First-principles data

Calculations on Zr on Al's site paired with one Al vacancy in Al3Zr (Pm-3m) with DFT (r2SCAN) (remark: this method missed its lab check on diffusion in compounds) yield an E$_f$,eff (300 °C, stoichiometric composition) of 1.78 eV. With RPBE, we obtain for Zr-Al divacancy in Zr4Al3 (P6/mmm) (remark: the same calculation in r2SCAN missed its lab check on diffusion in compounds) an E$_f$,eff (300 °C, stoichiometric composition) of 3.79 eV. With DFT (r2SCAN), we obtain for the Cu adatom on Al-terminated D513 Cu2Al3(0001) (as-cleaved surface cell kept, top atoms shifted to the lowest minimum found) (remark: not checked against measurements; this form of the face wouldn't be stable in equilibrium) a ΔE$_f$^eff vs. stoichiometric bulk at 300 °C of -0.13 eV. With DFT-PBEsol, we obtain for the vacancy left by removing one Ru atom from the Al/Ru-terminated (110) surface of CsCl-type RuAl (ideal truncation of the bulk crystal) (remark: not checked against measurements; uses lower magnetic states in which it wasn't relaxed) a ΔE$_f$^eff vs. stoichiometric bulk at 300 °C of 0.41 eV. Calculations on the Ni vacancy on Si-terminated fluorite NiSi2(311) (unreconstructed surface, lowest-energy termination) with DFT (r2SCAN) (remark: not checked against measurements; its lowest form is Si vacancy plus Si on Ni's site; which defect holds an off-stoichiometry is unsure; a lower form of the defect may exist; may depend on the cell's size; this ideal face wouldn't be stable in equilibrium) yield a ΔE$_f$^eff vs. stoichiometric bulk at 300 °C of -0.54 eV. Calculations on the Li adatom on Li-terminated L12 Al3Li(100) (top atoms shifted to the lowest form found in the cut's own cell) with DFT (r2SCAN) (remark: not checked against measurements; this form of the face wouldn't be stable in equilibrium) yield a ΔE$_f$^eff vs. stoichiometric bulk at 300 °C of 0.18 eV. With DFT-PBEsol, we obtain for a vacancy on the Ti sublattice (V$_{Ti}$) in TiSi$_2$ (Fddd) (a < b < c) (remark: the same calculation in r2SCAN missed its lab check on diffusion in compounds) an E$_f$,eff (300 °C, stoichiometric composition) of 2.54 eV. Calculations on the Lu monovacancy on the Al termination of C15-type Al$_2$Lu(111) (unreconstructed surface, lowest-energy termination) with DFT-PBEsol (remark: not checked against measurements) yield a ΔE$_f$^eff vs. stoichiometric bulk at 300 °C of 2.59 eV.